Simulation summary

Within PET-OMat-S (machine-learned potential), Al₂RhCo [P4/mmm, tetragonal] is found to have an atomic volume of 12.6 Å^3/atom.

Ti₂ZrBa₃O₉ [Cmm2, orthorhombic] (+0.8% (100) biaxial strain) was studied in r2SCAN, where its strain energy per atom equals 1.361 meV atom⁻¹ and its average in-plane stress (tensile positive) equals 2.231 GPa.

ReNbS₄ [P6̄m2, hexagonal] was studied in LDA, where its electronic density of states near the Fermi level (within about 0.2 eV) equals 0.772 states/eV per atom and its largest on-site spin moment equals 0.000 μB.

SiGe [Pmm2] (+1.5% biaxial strain in the (001) plane) was studied in PBE, where its atomic volume equals 22.5 Å^3/atom.